Computed values

hybrid DFT (HSE06) run on HfSiO4 (I41/amd), iron incorporated on the hafnium sublattice, charge state -2, spin state S = 2, symmetry close to D2d finished: sum of Fe atomic spin populations = 3.77 electrons, sum of Hf atomic spin populations = 0.01 electrons, sum of O atomic spin populations = 0.21 electrons, sum of Si atomic spin populations = 0.01 electrons
PBEsol on HSE06 geometries run on monoclinic Ga2O3, complex formed by sulfur incorporated on the oxygen sublattice and iron incorporated on the gallium sublattice, +2 charge state, total spin 5/2, 3-coordinate O site (average O–Ga distance 1.91 Å) and 6-coordinate Ga site (average Ga–O distance 2.00 Å), approximate point group C1 finished: sum of Fe atomic spin populations = 3.96 electrons, sum of Ga atomic spin populations = 0.07 electrons, sum of O atomic spin populations = 0.89 electrons, sum of S atomic spin populations = 0.09 electrons